With PBEsol, we obtain for Si defect model 396414 (extra atoms: 2 C, 1 F) an E − E_start of 0.49 eV.